With HSE06 hybrid DFT, we obtain for Ca2TaNbO7 (Cm) a calculated energy band gap of 5.9 eV.
With DFT (PBEsol), we obtain for beryllium lead sulfide (BePb4S5) (R-3m) a ΔH_f of -0.4 eV atom⁻¹.
With r2SCAN meta-GGA, we obtain for the Pt-Cd compound Pt3Cd (Cmmm) a cell volume per atom of 16 A^3/atom.
Calculations on Ag2MnS3SeSi (Cm) with HLE16 (remark: doubtful) yield an electron effective mass m* of 3.93 m_0.
Calculations on hexagonal diamond Si (P6_3/mmc) ((11-20) biaxial strain, ε = -2%) with HSE06 hybrid DFT yield a strain perpendicular to the (11-20) plane of 1.024 %.
Calculations on iron zinc germanide (Fe6ZnGe) (P4/mmm) ((001) biaxial strain, ε = +0.8%) with r2SCAN meta-GGA yield a cell volume per atom of 12 A^3/atom.
Calculations on calcium molybdenum sulfide (CaMoS4) (I4_1/a) with DFT (PBEsol) (remark: without LO-TO splitting) yield a highest optical phonon frequency at Γ of 481 cm^-1.
Calculations on hafnium niobium tungsten nitride (HfNb2WN4) (Pmm2) with PBEsol+DMFT yield a largest local d moment surviving at long times in the paramagnet of 0.071 μ_B, an instantaneous d-shell moment (maximum over sites) of 1.569 μ_B and a m*/m_band of 1.048.
With PET-OMat-S (machine-learned potential), we obtain for CdMg5Se3Te3 (Pmm2) a ΔH_f of -0.9 eV atom⁻¹.
Calculations on BaFMgO4P (C2/c) with r2SCAN meta-GGA yield a ΔH_f of -3.2 eV atom⁻¹.
With PET-OMAD-S+D3(BJ) (machine-learned potential), we obtain for ordered WS0.75Se1.25 (P3m1) a minimum optical phonon frequency ω_min at the Γ point (imaginary modes negative) of 21.44 cm^-1.
With r2SCAN meta-GGA, we obtain for AuCuSe4SiZn (I-4) a hole conductivity effective mass (directional harmonic mean) of 0.254 m_0.